We ran r²SCAN+rVV10 on a single C adatom on bare InP(110) (remark: the adatom is only metastable, as it can enter the surface; a lower site may have been missed; the adatom is metastable, as it's lower once it enters or rearranges the surface) and found that its d(ad–P), shortest, most stable site is 1.69 Å, its Δz from the clean surface's topmost atom, at the most stable binding site is 0.12 Å, its Bader charge at the lowest-energy site is -1.53 e and its absolute Hirshfeld spin moment of the adatom at its most stable site is 0.00 μB.